First-principles data

A neutral W vacancy in WRu3Ge4 [R3] (32-atom cell, from the pure elements) was studied in optB88-vdW (remark: doubtful: it includes the strain energy of another functional's geometry), where its formation energy equals -1.21 eV.
Within PET-OMat-S (machine-learned potential), the point defect V_Sn (q = 0) in MnFe2Sn [R-3m, no. 166] (32 atoms per supercell, pure elements as reference) is found to have a formation energy of 0.92 eV.
The point defect V_O (q = 0) in Ba2SrMgO [P4/mmm, no. 123] (30 atoms per supercell, pure elements as reference) was studied in HSE06 (remark: doubtful: it includes the strain energy of another functional's geometry), where its formation energy equals 5.48 eV.
Within r2SCAN+D3(BJ), the point defect N_i (q = 0) in Sc5InN6 [Pmmm, no. 47] (48 atoms per supercell, pure elements as reference) is found to have a formation energy of 3.79 eV.
Within r2SCAN-L, the point defect V_Pd (q = 0) (14-fold site) in Zr3Pd2Zn [P4mm, no. 99] (24 atoms per supercell, pure elements as reference) (remark: doubtful: it includes the strain energy of another functional's geometry) is found to have a formation energy of 2.02 eV.
Within vdW-DF, a neutral Ge vacancy (site 2 of 2) in Ge2BiGaTe5 [R3m] (36-atom cell, from the pure elements) (remark: doubtful: it includes the strain energy of another functional's geometry) is found to have a formation energy of 0.22 eV.
Within SevenNet-l3i5 (machine-learned potential), the point defect V_N (q = 0) in CsCdN3O6 [R3, no. 146] (33 atoms per supercell, pure elements as reference) is found to have a formation energy of 1.51 eV.
Within LDA, a neutral La vacancy (next to 1 Ge, 2 P and 3 Te) in La4GePTe2 [P2/m] (32-atom cell, from the pure elements) (remark: doubtful: it includes the strain energy of another functional's geometry) is found to have a formation energy of 4.29 eV.